Simulation summary

At the HSE12 level, SrSb2SnO6 [R3, No. 146] shows a computed lowest direct bandgap of 4.566 eV.
According to GW (G₀W₀@r²SCAN), Cs3KAg4O4 [P1] has a computed lowest direct bandgap of 2.871 eV.